DFT results

crystal & system & method & remark & initial-state contribution to the Ga 1s binding energy shift from the average over Ga atoms in the defect-free film [eV] & initial-state Ga 1s core-level binding energy shift relative to the same atom in the defect-free structure [eV] \\
\hline
amorphous In-Ga oxide (In:Ga = 1:5) & Ga atom (bonded to 4 O; 3.33 Å from the defect) at an O vacancy holding two H (charge 0; as two H on metals; the missing O was bonded to 3 Ga; nearest metals Ga at 2.0 Å, Ga at 2.1 Å, Ga at 2.5 Å, Ga at 3.4 Å and In at 3.5 Å) & r2SCAN meta-GGA & not checked against measurements; a learned potential made the glass; with the core hole its sign may differ & 0.27 & -0.06 \\
amorphous In-Ga-Zn oxide (In:Ga:Zn = 1:2:1) & Ga atom (neighbours O at 1.83, 1.92, 1.94 and 1.99 Å; H at 1.70 Å; nearest metal Ga at 2.97 Å; 1.7 Å from the defect) at an O vacancy holding two H (charge 0; as two H on metals; the missing O was bonded to 2 In, 1 Ga and 1 Zn; nearest metals Zn at 2.1 Å, In at 2.2 Å, Ga at 2.3 Å, In at 2.4 Å and In at 3.3 Å) & r2SCAN meta-GGA & not checked against measurements; a learned potential made the glass; with the core hole its sign may differ & -0.15 & 0.03 \\
amorphous InGaZnO$_{4}$ with a low mass density of 5.53 g cm⁻³ & Ga atom (bonded to 4 O; 3.96 Å from the defect) at an O vacancy holding two H (charge 0; as two H on metals; the missing O was bonded to 3 In and 1 Ga; nearest metals Ga at 1.9 Å, In at 2.3 Å, In at 2.4 Å, In at 2.8 Å and Zn at 3.3 Å) & r2SCAN meta-GGA & not checked against measurements; a learned potential made the glass; includes a lasting rearrangement of the glass; with the core hole its sign may differ & -0.02 & -0.02 \\
a-InGaZnO (In:Ga:Zn = 3:1:1) & Ga atom (bonded to 4 O; 3.40 Å from the defect) at an O vacancy holding two H (charge 0; as two H on metals; the missing O was bonded to 2 In and 1 Ga; nearest metals In at 1.8 Å, Ga at 2.0 Å, In at 2.9 Å, Zn at 3.1 Å and In at 3.3 Å) & r2SCAN meta-GGA & not checked against measurements; a learned potential made the glass; includes a lasting rearrangement of the glass; with the core hole its sign may differ & 0.04 & 0.07 \\
a-InGaZnO (In:Ga:Zn = 1:3:2) & Ga atom (bonded to 4 O; 3.57 Å from the defect) at interstitial H (charge +1; as a hydroxyl; nearest metals Ga at 2.4 Å, Zn at 2.6 Å, In at 3.0 Å, Ga at 3.1 Å and Zn at 3.3 Å) & r2SCAN meta-GGA & not checked against measurements; a learned potential made the glass; without the cell's charged background, about 0.2 eV higher per unit of positive charge; with the core hole its sign may differ & 0.02 & 0.17 \\
a-InGaZnO (In:Ga:Zn = 3:2:1) & Ga atom (bonded to 4 O; to 5 O without the defect; 2.04 Å from the defect) at an O vacancy (charge +2; the missing O was bonded to 2 In, 1 Ga and 1 Zn; nearest metals Ga at 2.0 Å, In at 2.1 Å, Zn at 2.2 Å, In at 2.2 Å and In at 3.4 Å) & r2SCAN meta-GGA & not checked against measurements; a learned potential made the glass; without the cell's charged background, about 0.2 eV higher per unit of positive charge; with the core hole its sign may differ & 0.14 & 0.03 \\
amorphous Ga-Zn mixed oxide with a molar Ga-to-Zn ratio of 1:2 & Ga atom (neighbours O at 1.86, 1.88 and 1.89 Å; H at 1.62 Å; nearest metal Zn at 2.93 Å; 1.62 Å from the defect) at an O vacancy holding two H (charge 0; as two H on metals; the missing O was bonded to 1 Ga and 3 Zn; nearest metals Ga at 1.8 Å, Zn at 2.1 Å, Zn at 2.2 Å, Zn at 3.1 Å and Zn at 3.2 Å) & r2SCAN meta-GGA & not checked against measurements; a learned potential made the glass; includes a lasting rearrangement of the glass; with the core hole its sign may differ & 0.79 & 0.45 \\
amorphous In-Ga oxide (In:Ga = 1:2) & Ga atom (with a share of the trapped electrons; neighbours O at 1.88, 1.90 and 1.92 Å; nearest metal In at 2.60 Å; 2.47 Å from the defect) at interstitial H (charge -1; as a hydroxyl; nearest metals Ga at 2.5 Å, Ga at 2.6 Å, In at 2.8 Å, In at 3.0 Å and In at 3.1 Å) & r2SCAN meta-GGA & not checked against measurements; a learned potential made the glass; metals trap two of the electrons, and in HSE06 such forms are almost never as stable as charge +1; includes a lasting rearrangement of the glass; without the cell's charged background, about 0.2 eV higher per unit of positive charge; with the core hole its sign may differ & 0.45 & 0.51 \\